First-principles data

MgZr3 [#47] was studied in DFT (PBEsol), where its ρ_calc equals 5.664 g cm⁻³, its mean nearest-neighbour distance equals 3.091 Å, its a equals 3.165 Å, its unit-cell parameter b equals 4.190 Å, its unit-cell edge length c equals 6.587 Å and its average Mg-site bond length (12 nearest neighbors) equals 3.154 Å.

ordered Mg0.5Hg0.5S [#26] was studied in r2SCAN meta-GGA, where its ρ_calc equals 4.943 g cm⁻³, its mean nearest-neighbour distance equals 2.477 Å, its a equals 4.116 Å, its unit-cell parameter b equals 7.054 Å, its unit-cell edge length c equals 6.689 Å and its minimum pair distance r_min around Hg sites equals 2.569 Å.

ordered ZrCu2Si1.5Ge0.5 [#38] was studied in r2SCAN meta-GGA, where its ρ_calc equals 6.782 g cm⁻³, its mean nearest-neighbour distance equals 2.430 Å, its a equals 5.326 Å, its unit-cell parameter b equals 5.324 Å, its unit-cell edge length c equals 10.25 Å and its mean nearest-neighbour (NN) distance of silicon for a coordination number of 5 equals 2.328 Å.

Within HSE06 hybrid DFT, Ba2AlTaO6 [Fm-3m] is found to have a ρ_calc of 7.630 g cm⁻³, a mean nearest-neighbour distance of 2.146 Å, an a of 7.956 Å and an average Al-site bond length (6 nearest neighbors) of 1.976 Å.